Computed values

TaAu3 (I4/mmm) / r2SCAN+SOC / formation energy per atom -0.01 eV atom⁻¹
TaAl2 (P6_422) / RPA@r2SCAN / formation energy per atom -0.08 eV atom⁻¹
PbHg2ZnTe4 (P-4m2) / PBEsol / formation energy per atom -0.16 eV atom⁻¹
Mo3W5 (Im-3m) / r2SCAN+D3(BJ)-ATM / formation energy per atom 0.00 eV atom⁻¹
Y5ScGa2O2 (Amm2) / SOGGA (remark: doubtful: it includes the strain energy of another functional's geometry) / formation energy per atom -1.52 eV atom⁻¹
CaSrSTe (R3m) / r2SCAN / formation energy per atom -2.18 eV atom⁻¹
TlUF6 (R-3) / SevenNet-0 (machine-learned potential) / formation energy per atom -3.13 eV atom⁻¹
Cs3SO4F (I4/mcm) / HSE06 / formation energy per atom -2.16 eV atom⁻¹